DFT results

PtPdLiGa (P4mm) was studied in vdW-DF2, where its formation energy from the elements equals -0.58 eV atom⁻¹.

When CdSe (P63mc) is measured, the electron mass is 0.13 m_e (wurtzite, 300 K). Within PBEsol+D3(BJ), cadmoselite (cadmium selenide) is found to have a CBM effective mass of 0.07 m₀.

Within HSE06+D3(BJ), C7H11NO5 (P-1) (under uniaxial strain of -1% in the [010] direction) (remark: doubtful: the cell may not be fully relaxed) is found to have a strain energy of -0.024 meV per atom.

Li2NaTaSe2S2 (Fmm2) was studied in r2SCAN+SOC, where its hole conductivity effective mass (directional harmonic mean) equals 1.255 m₀.

N2 S1 Ti2 (Cmc21) (under uniaxial strain of -2% in the [001] direction) was studied in SevenNet-l3i5 (machine-learned potential), where its average volume per atom equals 18.1 A^3/atom.

Ba1 Pd1 Zn3 (Pm-3m) was studied in MACE-MPA-0 (machine-learned potential), where its average volume per atom equals 24.6 A^3/atom.

dititanium carbide (P-3m1) was studied in DFT-r2SCAN, where its density of states within about 0.2 eV of the Fermi energy equals 0.711 states/eV per atom, its mean magnitude of the group velocity on the Fermi surface equals 2.707 10⁵ m/s, its isotropic shear modulus μ (Hill approximation) equals 56.81 GPa, its Young's modulus (Voigt–Reuss–Hill average) equals 150.6 GPa, its stiffness matrix element C11 equals 360.9 GPa and its stiffness matrix element C12 equals 67.98 GPa.

Within PET-OMat-S (machine-learned potential), Co1 Fe5 Pt6 (Immm) is found to have an average volume per atom of 13.9 A^3/atom.

Mn1 Nb5 (P4/mmm) (+2% strain along the [100] axis, no transverse cell relaxation) was studied in DFT-r2SCAN, where its mean nearest-neighbour (NN) spacing equals 2.779 Å, its shortest center-to-vertex distance in the Mn coordination polyhedron equals 2.725 Å and its longest center-to-vertex distance in the Mn coordination polyhedron equals 2.725 Å.

C5 Ru1 Se5 (C2/c) (at p = 2 GPa) was studied in r2SCAN+rVV10+SOC, where its CBM effective mass equals 4.15 m₀.

Hf1 N4 Ti1 V2 (Pmm2) was studied in PET-OMat-S (machine-learned potential), where its formation energy from the elements equals -1.39 eV atom⁻¹.

Within WC, Cu2 Fe1 Rh1 (P4/mmm) is found to have a calculated bandgap energy of 0.00 eV.

Within DFT-r2SCAN, C1 Si13 (Imm2) (at p = 20 GPa) is found to have a longest center-to-vertex distance in the Si coordination polyhedron of 2.263 Å and a ΔV/V0 of -13.62 %.

P4SO6 (P21/c) (at 3 GPa) was studied in HSE06+D3(BJ), where its calculated bandgap energy equals 3.81 eV.

Within DFT-r2SCAN, Pd3 V1 (P63/mmc) (ε_biax = +1.5% in the (0001) plane) is found to have a density of states within about 0.2 eV of the Fermi energy of 0.779 states/eV per atom, a spin polarization near the Fermi level of 61.54 % and a maximum local spin moment of 1.695 μ_B.

LaInSeTe (R3m) was studied in DFT-PBEsol, where its static k value equals 23.4.